{"formula": "Pd5SnAs", "sg": "P4/mmm, no. 123", "case": "(001)-oriented surface, terminated by half a layer of As over 2 Pd", "xc": "DFT (r2SCAN)", "half the trace of the surface stress tensor (tensile positive) [N/m]": 1.5}
{"formula": "LuNi4Cd", "sg": "F-43m, no. 216", "case": "(100)-oriented surface, terminated by half a layer of Cd over 2 Ni", "xc": "DFT (r2SCAN)", "half the trace of the surface stress tensor (tensile positive) [N/m]": 1.5}
{"formula": "SnTa2O6", "sg": "C2/c", "case": "(110) surface, ending in half a plane of O over Ta, 2 O, Sn, O, O and O", "xc": "DFT (r2SCAN)", "half the trace of the surface stress tensor (tensile positive) [N/m]": 0.8}
{"formula": "L10 NiPt", "sg": "P4/mmm", "case": "(100) surface, ending in half a plane of Ni over Pt", "xc": "DFT (r2SCAN)", "half the trace of the surface stress tensor (tensile positive) [N/m]": 1.7}
{"formula": "Sc3AsTe", "sg": "P21/m", "case": "(100) surface, ending in Sc over Te", "xc": "DFT (r2SCAN)", "half the trace of the surface stress tensor (tensile positive) [N/m]": 0.3}
{"formula": "CaIrO4", "sg": "P21", "case": "(001) surface, ending in Ca over 2 O", "xc": "DFT (r2SCAN)", "half the trace of the surface stress tensor (tensile positive) [N/m]": -0.4}
{"formula": "CaBi2O4", "sg": "C2/m", "case": "(20-1) surface, ending in BiO over O", "xc": "DFT (r2SCAN)", "half the trace of the surface stress tensor (tensile positive) [N/m]": -0.8}
{"formula": "RuMo2S4", "sg": "P-1, no. 2", "case": "(001)-oriented surface, terminated by S over S and Ru", "xc": "DFT (r2SCAN)", "half the trace of the surface stress tensor (tensile positive) [N/m]": 0.2}
{"formula": "rock-salt YTe", "sg": "Fm-3m", "case": "(111) surface, ending in half a plane of Te over Y", "xc": "r2SCAN+rVV10", "half the trace of the surface stress tensor (tensile positive) [N/m]": 1.5}
{"formula": "Chevrel-phase KMo6S8", "case": "(01-12)-oriented surface, terminated by half a layer of S over Mo", "xc": "DFT (r2SCAN)", "half the trace of the surface stress tensor (tensile positive) [N/m]": 0.2}
{"formula": "La5Ru3Al2", "sg": "I2_13, no. 199", "case": "(100)-oriented surface, terminated by half a layer of La2Ru2 over La", "xc": "DFT (r2SCAN)", "half the trace of the surface stress tensor (tensile positive) [N/m]": 0.6}
{"formula": "Mg5In6Sn", "sg": "Immm, no. 71", "case": "(123)-oriented surface, terminated by Mg5In6Sn over Mg5In6Sn", "xc": "DFT (r2SCAN)", "half the trace of the surface stress tensor (tensile positive) [N/m]": 1.1}
{"formula": "AgAuS4", "sg": "P2/c, no. 13", "case": "(010)-oriented surface, terminated by Ag over 2 S", "xc": "DFT (r2SCAN)", "half the trace of the surface stress tensor (tensile positive) [N/m]": 0.0}
{"formula": "Ta4CoP", "sg": "P4/mcc, no. 124", "case": "(100)-oriented surface, terminated by half a layer of P over Ta", "xc": "DFT (r2SCAN)", "half the trace of the surface stress tensor (tensile positive) [N/m]": 1.3}
{"formula": "Ti2GeSi3", "sg": "C222_1, no. 20", "case": "(130)-oriented surface, terminated by Ti2GeSi3 over Ti2GeSi3", "xc": "DFT (r2SCAN)", "half the trace of the surface stress tensor (tensile positive) [N/m]": 1.2}
{"formula": "CaLaSn", "sg": "I4/mmm, no. 139", "case": "(101)-oriented surface, terminated by half a layer of Ca over La", "xc": "DFT (r2SCAN)", "half the trace of the surface stress tensor (tensile positive) [N/m]": 0.5}
{"formula": "SrBi3", "sg": "Pm-3m, no. 221", "case": "(110)-oriented surface, terminated by half a layer of Bi over SrBi", "xc": "r2SCAN+rVV10", "half the trace of the surface stress tensor (tensile positive) [N/m]": 0.5}
{"formula": "CaYCuTe3", "sg": "P2_1/m, no. 11", "case": "(10-1)-oriented surface, terminated by Ca over Te", "xc": "r2SCAN+rVV10", "half the trace of the surface stress tensor (tensile positive) [N/m]": -0.6}
{"formula": "La5Si3O13", "sg": "P6_3/m, no. 176", "case": "(10-11)-oriented surface, terminated by half a layer of O over La, O, half a layer of O and LaSiO", "xc": "DFT (r2SCAN)", "half the trace of the surface stress tensor (tensile positive) [N/m]": 0.9}
{"formula": "YPd2Si2", "sg": "I4/mmm, no. 139", "case": "(103)-oriented surface, terminated by Pd over Si", "xc": "DFT (r2SCAN)", "half the trace of the surface stress tensor (tensile positive) [N/m]": 1.1}
{"formula": "Sc4Pt5In", "sg": "P4/mmm", "case": "(101) surface, ending in half a plane of PtIn over ScPt", "xc": "DFT (r2SCAN)", "half the trace of the surface stress tensor (tensile positive) [N/m]": 0.9}
{"formula": "Pt3Pb2Se2", "sg": "Cmcm, no. 63", "case": "(130)-oriented surface, terminated by Se (out of Pt2Se) over Pt, Pb, 2 Pt (out of Pt2Se) and Se", "xc": "DFT (r2SCAN)", "half the trace of the surface stress tensor (tensile positive) [N/m]": 0.4}
{"formula": "FeNi3", "sg": "P6_3/mmc, no. 194", "case": "(10-10)-oriented surface, terminated by 2 Ni over FeNi", "xc": "DFT (r2SCAN)", "half the trace of the surface stress tensor (tensile positive) [N/m]": 1.4}
{"formula": "Ca2Zn6Ga", "sg": "P-3m1, no. 164", "case": "(10-10)-oriented surface, terminated by Zn over Ca", "xc": "DFT (r2SCAN)", "half the trace of the surface stress tensor (tensile positive) [N/m]": -0.7}